DFT results

crystal & symmetry & method & result \\
\hline
ordered NiPtGe$_{0.5}$Si$_{0.5}$ & P4mm & r²SCAN & elastic constant (C11) 278 GPa; elastic constant (C12) 178 GPa; elastic constant (C13) 167 GPa; elastic constant (C33) 366 GPa; elastic constant (C44) 53.3 GPa; elastic constant (C66) 84.8 GPa \\
Ag$_5$Au$_3$S$_4$ & P1 & r²SCAN & elastic constant (C45) 3.6 GPa; elastic constant (C46) 3.4 GPa; elastic constant (C56) 1.3 GPa \\
C$_9$H$_{13}$FN$_6$O$_3$ & P-1 & r²SCAN+rVV10 & elastic constant (C45) -1.8 GPa; elastic constant (C46) -1.4 GPa; elastic constant (C56) -1.8 GPa \\
Sb8S9 & R-3m & r²SCAN+rVV10 & elastic constant (C11) 97.3 GPa; elastic constant (C12) 30.1 GPa; elastic constant (C13) 20.9 GPa; elastic constant (C33) 26.7 GPa; elastic constant (C44) 16.5 GPa; elastic constant (C14) -8.8 GPa \\
FeGe$_4$P$_4$ & P1 & r²SCAN & elastic constant (C24) 27.3 GPa; elastic constant (C25) -10.5 GPa; elastic constant (C26) -4.1 GPa; elastic constant (C34) -10.9 GPa; elastic constant (C35) 8.2 GPa; elastic constant (C36) 0.9 GPa \\
Ca3Zn11 & Immm & r²SCAN & elastic constant (C44) 29.1 GPa; elastic constant (C55) 36.3 GPa; elastic constant (C66) 43.1 GPa \\
Hf$_3$Zr$_2$Al & Cmmm & r²SCAN & elastic constant (C11) 150 GPa; elastic constant (C12) 84.7 GPa; elastic constant (C13) 79.9 GPa; elastic constant (C22) 147 GPa; elastic constant (C23) 84.8 GPa; elastic constant (C33) 142 GPa \\
C8H6BrCl3O & P-1 & r²SCAN+rVV10 & elastic constant (C11) 17.2 GPa; elastic constant (C12) 6.0 GPa; elastic constant (C13) 6.6 GPa; elastic constant (C22) 22.0 GPa; elastic constant (C23) 8.5 GPa; elastic constant (C33) 20.7 GPa \\
Sr2YTaO6 & P21/c & r²SCAN & elastic constant (C11) 245 GPa; elastic constant (C12) 116 GPa; elastic constant (C13) 92.4 GPa; elastic constant (C22) 248 GPa; elastic constant (C23) 83.5 GPa; elastic constant (C33) 271 GPa \\
C$_4$H$_9$NOS$_2$ & P-1 & r²SCAN+rVV10 & elastic constant (C24) -4.5 GPa; elastic constant (C25) 4.0 GPa; elastic constant (C26) -1.3 GPa; elastic constant (C34) 0.2 GPa; elastic constant (C35) 1.2 GPa; elastic constant (C36) -3.1 GPa \\
vacancy-ordered double perovskite Cs2TeBr6 & Fm-3m & r²SCAN+rVV10 & elastic constant (C11) 23.4 GPa; elastic constant (C12) 11.4 GPa; elastic constant (C44) 11.0 GPa \\
Ba$_6$PtP & C2/m & r²SCAN+rVV10 & elastic constant (C11) 29.8 GPa; elastic constant (C12) 5.1 GPa; elastic constant (C13) 11.4 GPa; elastic constant (C22) 16.7 GPa; elastic constant (C23) 5.2 GPa; elastic constant (C33) 27.6 GPa \\
C3H6AgClN4 & Pnma & r²SCAN+rVV10 & elastic constant (C11) 31.7 GPa; elastic constant (C12) 5.1 GPa; elastic constant (C13) 20.0 GPa; elastic constant (C22) 29.6 GPa; elastic constant (C23) 4.6 GPa; elastic constant (C33) 60.0 GPa \\
Ca$_8$Mg$_2$Zn & C2/m & r²SCAN & elastic constant (C11) 33.3 GPa; elastic constant (C12) 12.7 GPa; elastic constant (C13) 18.4 GPa; elastic constant (C22) 40.4 GPa; elastic constant (C23) 13.6 GPa; elastic constant (C33) 35.1 GPa \\
YFeGe$_2$O$_7$ & C2/m & r²SCAN+U & elastic constant (C11) 252 GPa; elastic constant (C12) 111 GPa; elastic constant (C13) 95.3 GPa; elastic constant (C22) 139 GPa; elastic constant (C23) 69.7 GPa; elastic constant (C33) 197 GPa \\
Ca$_8$RhIn$_2$ & C2/m & r²SCAN & elastic constant (C44) 16.8 GPa; elastic constant (C55) 11.7 GPa; elastic constant (C66) 18.7 GPa; elastic constant (C15) -1.9 GPa; elastic constant (C25) 4.1 GPa; elastic constant (C35) -4.3 GPa \\
kesterite Ag$_2$ZnSnS$_4$ & - & r²SCAN & elastic constant (C11) 77.5 GPa; elastic constant (C12) 55.8 GPa; elastic constant (C13) 54.3 GPa; elastic constant (C33) 71.2 GPa; elastic constant (C44) 22.1 GPa; elastic constant (C66) 27.6 GPa \\
SrY$_2$Te$_4$ & Cmcm & r²SCAN+rVV10 & elastic constant (C11) 85.4 GPa; elastic constant (C12) 31.6 GPa; elastic constant (C13) 26.3 GPa; elastic constant (C22) 66.4 GPa; elastic constant (C23) 34.2 GPa; elastic constant (C33) 71.5 GPa \\
Y$_2$PtGa$_3$ & Cm & r²SCAN & elastic constant (C11) 174 GPa; elastic constant (C12) 67.7 GPa; elastic constant (C13) 48.5 GPa; elastic constant (C22) 167 GPa; elastic constant (C23) 82.6 GPa; elastic constant (C33) 156 GPa \\
Ba$_2$ScGeS$_5$ & Cmc2$_1$ & r²SCAN+rVV10 & elastic constant (C44) 19.1 GPa; elastic constant (C55) 33.9 GPa; elastic constant (C66) 32.4 GPa \\
C$_8$H$_{10}$FN$_3$O$_5$ & P2$_1$ & r²SCAN+rVV10 & elastic constant (C44) 8.8 GPa; elastic constant (C55) 9.0 GPa; elastic constant (C66) 5.6 GPa; elastic constant (C15) -2.5 GPa; elastic constant (C25) -2.9 GPa; elastic constant (C35) 2.7 GPa \\
LaZrNi8B2 & P6/mmm & r²SCAN & elastic constant (C11) 284 GPa; elastic constant (C12) 117 GPa; elastic constant (C13) 119 GPa; elastic constant (C33) 308 GPa; elastic constant (C44) 76.2 GPa \\
TiTa$_2$Nb$_5$ & I4/mmm & r²SCAN & elastic constant (C11) 205 GPa; elastic constant (C12) 151 GPa; elastic constant (C13) 134 GPa; elastic constant (C33) 224 GPa; elastic constant (C44) 26.6 GPa; elastic constant (C66) 46.5 GPa \\
La$_2$RuRh$_3$Sb$_4$ & P-4m2 & r²SCAN & elastic constant (C11) 180 GPa; elastic constant (C12) 88.0 GPa; elastic constant (C13) 105 GPa; elastic constant (C33) 180 GPa; elastic constant (C44) 52.1 GPa; elastic constant (C66) 51.0 GPa \\
YMg2Pd4In & R-3m & r²SCAN & elastic constant (C11) 162 GPa; elastic constant (C12) 87.1 GPa; elastic constant (C13) 74.8 GPa; elastic constant (C33) 166 GPa; elastic constant (C44) 22.7 GPa; elastic constant (C14) -14.1 GPa \\
Ta5Ru6Rh & Immm & r²SCAN & elastic constant (C44) 112 GPa; elastic constant (C55) 138 GPa; elastic constant (C66) 101 GPa \\
C$_5$H$_{11}$N$_2$O$_5$P & P-1 & r²SCAN+rVV10 & elastic constant (C11) 22.1 GPa; elastic constant (C12) 21.2 GPa; elastic constant (C13) 15.5 GPa; elastic constant (C22) 41.3 GPa; elastic constant (C23) 19.2 GPa; elastic constant (C33) 43.4 GPa \\
FeCoP$_6$ & C2/m & r²SCAN & elastic constant (C46) 0.4 GPa \\
Na$_5$P$_3$O$_{10}$·6H$_2$O & P-1 & r²SCAN+rVV10 & elastic constant (C45) -0.3 GPa; elastic constant (C46) 0.5 GPa; elastic constant (C56) -1.6 GPa \\
ZrSnSe$_4$ & Imm2 & r²SCAN+rVV10 & elastic constant (C11) 97.9 GPa; elastic constant (C12) 18.0 GPa; elastic constant (C13) 13.4 GPa; elastic constant (C22) 85.1 GPa; elastic constant (C23) 11.1 GPa; elastic constant (C33) 31.4 GPa \\
C$_3$H$_7$N$_3$O$_5$ & C2/c & r²SCAN+rVV10 & elastic constant (C11) 21.7 GPa; elastic constant (C12) 7.4 GPa; elastic constant (C13) 14.4 GPa; elastic constant (C22) 123 GPa; elastic constant (C23) 13.3 GPa; elastic constant (C33) 79.3 GPa \\
LaMnNi4 & Cmmm & r²SCAN & elastic constant (C44) 42.8 GPa; elastic constant (C55) 75.2 GPa; elastic constant (C66) 39.5 GPa \\